Calculated properties

With LDA, we obtain for CuAu-ordered AlGaAs2 a calculated VBM–CBM gap of 1.0 eV.
Calculations on YNi2Si2 [I4/mmm] (P = 6 GPa) with PBEsol yield a volume strain εV of -3.663 %.